DFT results

Formula, Symmetry, System, Method, Surface energy σ [J m⁻²]
orthorhombic LaLuO3 (0 0 1), -, 8.7 Å slab, DFT (PBE), 1.1
Ti2CN (11-20), "R-3m, No. 166", 9.1 Å slab, DFT (PBE), 3.2